DFT results

According to SevenNet-0+D3(BJ) (machine-learned potential), orthorhombic BiNS2F6 (space group Cmmm) (+1.5% shear strain between [100] and [010]) (remark: doubtful: it relaxed to a cell whose proportions differ from the given one's by over 8%) has a strain-induced change in total energy of -0.431 meV per atom and a shear stress σs of -0.128 GPa. At the SevenNet-0 (machine-learned potential) level, tetragonal Zr8C4O (space group P-4m2) (+1.5% biaxial strain in the (001) plane, other dimensions held) shows a strain-induced change in total energy of 9.323 meV per atom and an average in-plane normal stress (+ tensile, − compressive) of 6.017 GPa. According to MACE-MPA-0 (machine-learned potential), rhombohedral Al2V3C2N3 (space group R3m) (-2% biaxial strain in the (10-10) plane) has a strain-induced change in total energy of 10.01 meV per atom and an average in-plane normal stress (+ tensile, − compressive) of -9.401 GPa. At the SevenNet-l3i5 (machine-learned potential) level, tetragonal Fe2RuCr (space group P4/mmm) (+2.4% uniaxial strain along [110]) shows a strain-induced change in total energy of 4.901 meV per atom and a uniaxial tensile stress (negative in compression) of 5.101 GPa.